{"compound": "Hf6InGaN", "space_group": "F-43m", "method": "PBEsol", "bulk modulus [GPa]": 140}
{"compound": "hexagonal Sc4As3Te", "space_group": "P63/mmc, #194", "method": "PET-OMat-S (machine-learned potential)", "bulk modulus [GPa]": 77}
{"compound": "monoclinic Cd2Sn2PSb3", "space_group": "C2, #5", "method": "PBEsol", "bulk modulus [GPa]": 47}
{"compound": "Nb2Fe", "space_group": "I4/mcm", "method": "PBEsol", "bulk modulus [GPa]": 212}
{"compound": "rhombohedral BeHgS2", "space_group": "R3m, #160", "method": "MACE-MPA-0 (machine-learned potential)", "bulk modulus [GPa]": 62}
{"compound": "monoclinic Li2MgZrSe2S2", "space_group": "P2/m, #10", "method": "r2SCAN", "bulk modulus [GPa]": 52}
{"compound": "trigonal Al3B3As4Sb2", "space_group": "P3m1, #156", "method": "r2SCAN", "bulk modulus [GPa]": 84}
{"compound": "BaSrMg4Ti4O14", "space_group": "Cm", "method": "SevenNet-l3i5 (machine-learned potential)", "bulk modulus [GPa]": 118}
{"compound": "tetragonal Sc4HfPd5", "space_group": "P4/mmm, #123", "method": "PBEsol", "bulk modulus [GPa]": 124}
{"compound": "monoclinic Ga4Al2As3P3", "space_group": "C2, #5", "method": "GFN1-xTB (tight binding)", "bulk modulus [GPa]": 59}
{"compound": "monoclinic Zn4Si3GeAs8", "space_group": "C2, #5", "method": "SevenNet-l3i5 (machine-learned potential)", "bulk modulus [GPa]": 59}
{"compound": "triclinic MoW2FeS4", "space_group": "P-1, #2", "method": "MACE-MPA-0 (machine-learned potential)", "bulk modulus [GPa]": 93}